Calculated properties

According to RPBE, a single W adatom on Cu(111) with Ga in a quarter of its top layer (remark: the same calculation in r2SCAN+rVV10 missed its lab check on metal adatoms; functionals disagree on its spin; the added element's arrangement is assumed) has an E_ad, free-atom reference (negative for exothermic adsorption) of -2.673 eV. According to HSE06+D3(BJ)//r2SCAN+rVV10, an isolated S adatom on the bare InP(110) surface (remark: not checked against measurements; probably depends on the cell's size) has an E_ad, free-atom reference (negative for exothermic adsorption) of -3.234 eV. At the r2SCAN+rVV10 level, a single Mn adatom on Ta(110) under 1.5% of biaxial tension (remark: this method missed its lab check on metal adatoms) shows an E_ad, free-atom reference (negative for exothermic adsorption) of -3.460 eV. At the r2SCAN+rVV10 level, a single Cl atom adsorbed on W(211) (remark: not checked against measurements; the program warned about an electronic state; the slab's magnetism may be an artefact) shows an E_ad, free-atom reference (negative for exothermic adsorption) of -4.992 eV. According to rev-vdW-DF2, a single Sb adatom on TiN(111), with a full layer of NH in the places of the next N (remark: not checked against measurements; it has partly or wholly broken a bond of the surface; an idealized termination) has an E_ad, free-atom reference (negative for exothermic adsorption) of -1.546 eV. At the r2SCAN+rVV10 level, a single Cu adatom on two layers of pseudomorphic Mo on Ru(0001) (remark: this method missed its lab check on metal adatoms; a lower site may have been missed; the adatom is partly embedded, or the surface buckles under it; probably depends on the cell's size; the added element's arrangement is assumed) shows an E_ad, free-atom reference (negative for exothermic adsorption) of -3.821 eV. At the RPBE level, an isolated Mg adatom on the bare ZrN(100) surface (remark: the same calculation in r2SCAN+rVV10 missed its lab check on metal adatoms; the program warned about an electronic state) shows an E_ad, free-atom reference (negative for exothermic adsorption) of -0.602 eV. At the RPBE level, a single titanium adatom on Ti(0001) under a 3% biaxial tensile strain (remark: the same calculation in r2SCAN+rVV10 missed its lab check on metal adatoms) shows an E_ad, free-atom reference (negative for exothermic adsorption) of -3.947 eV. According to HSE06+D3(BJ)//r2SCAN+rVV10, an isolated F adatom on the bare MgO(100) surface (remark: not checked against measurements) has an E_ad, free-atom reference (negative for exothermic adsorption) of -1.780 eV. At the PBEsol level, a single Bi atom adsorbed on Mo(100) (remark: the same calculation in r2SCAN+rVV10 missed its lab check on metal adatoms) shows an E_ad, free-atom reference (negative for exothermic adsorption) of -5.126 eV. According to PBEsol, Ta adatom on monolayer WSe₂, biaxial tensile strain ε = 1.5%, single-adatom limit (remark: the same calculation in r2SCAN+rVV10 missed its lab check on metal adatoms; a closer site of lower spin may have been missed; the adatom is metastable, as it's lower once it enters or rearranges the surface) has an E_ad, free-atom reference (negative for exothermic adsorption) of -2.424 eV. At the HSE06+D3(BJ)//r2SCAN+rVV10 level, a single Al adatom on monolayer WS2 under 3% of biaxial tension (remark: the same calculation in r2SCAN+rVV10 missed its lab check on metal adatoms; the program warned about an electronic state; may depend on the cell and k-mesh) shows an E_ad, free-atom reference (negative for exothermic adsorption) of -1.637 eV. At the RPBE level, a single Na atom adsorbed on the pristine β-Mo₂N(001) surface (remark: the same calculation in r2SCAN+rVV10 missed its lab check on metal adatoms) shows an E_ad, free-atom reference (negative for exothermic adsorption) of -1.275 eV. At the r2SCAN+rVV10 level, a single P adatom on monolayer 1T-ZrS2 (remark: not checked against measurements) shows an E_ad, free-atom reference (negative for exothermic adsorption) of -1.456 eV. According to rev-vdW-DF2, a single Mg adatom on θ-TaN(0001), with a full layer of NH in the places of the next N (remark: the same calculation in r2SCAN+rVV10 missed its lab check on metal adatoms; an idealized termination) has an E_ad, free-atom reference (negative for exothermic adsorption) of -1.520 eV. According to PBEsol, an isolated In atom on F–Si(111) with one F bonded to every outermost Si atom (remark: the same calculation in r2SCAN+rVV10 missed its lab check on metal adatoms; an idealized termination) has an E_ad, free-atom reference (negative for exothermic adsorption) of -1.842 eV. At the PBEsol level, a single Ni atom adsorbed on Zr(0001) (remark: the same calculation in r2SCAN+rVV10 missed its lab check on metal adatoms; the adatom is metastable, as it's lower once it enters or rearranges the surface) shows an E_ad, free-atom reference (negative for exothermic adsorption) of -5.498 eV. According to RPBE, a single Au adatom on Al(100) (remark: the same calculation in r2SCAN+rVV10 missed its lab check on metal adatoms) has an E_ad, free-atom reference (negative for exothermic adsorption) of -3.371 eV. At the RPBE level, a single Cu adatom on Pt(111) with a quarter monolayer of N (remark: the same calculation in r2SCAN+rVV10 missed its lab check on metal adatoms; the added element's arrangement is assumed) shows an E_ad, free-atom reference (negative for exothermic adsorption) of -2.317 eV. At the PBEsol level, a single Ta atom adsorbed on Rh(110) (remark: the same calculation in r2SCAN+rVV10 missed its lab check on metal adatoms; the adatom is metastable, as it's lower once it enters or rearranges the surface) shows an E_ad, free-atom reference (negative for exothermic adsorption) of -9.478 eV. According to RPBE, a single Ir atom adsorbed on Pd(100) (remark: the same calculation in r2SCAN+rVV10 missed its lab check on metal adatoms; the slab's magnetism may be an artefact) has an E_ad, free-atom reference (negative for exothermic adsorption) of -4.522 eV. According to rev-vdW-DF2, a single Na adatom on bare AlN(10-10) (remark: the same calculation in r2SCAN+rVV10 missed its lab check on metal adatoms) has an E_ad, free-atom reference (negative for exothermic adsorption) of -1.309 eV.